DFT results

Crystal; Space group; Theory; Average QTAIM atomic volume of Ag [Å3]; Average QTAIM atomic volume of Pu [Å3]; Average QTAIM atomic volume of Br [Å3]
Ag2 Br6 Pu1; P2₁/c, no. 14; r2SCAN+rVV10; 20.8; 19.1; 32.9